Crystal	Symmetry	Theory	Magnetic moment [μB per atom]
Hf6FeGa2	P-62m	DFT-PBEsol	0.00